Simulation summary

formula  space group  theory  maximum local magnetic moment [μ_B]  Js [T]  unsigned degree of spin polarisation at EF [%]  energy by which FM order is favored over the best competing order [meV per magnetic atom]
Np₃Si  No. 139  DFT-r2SCAN  3.37  0.00  0.00  -40
Fe₃Mn₄Sb₃  No. 164  r2SCAN+rVV10  4.10  0.15  21  -34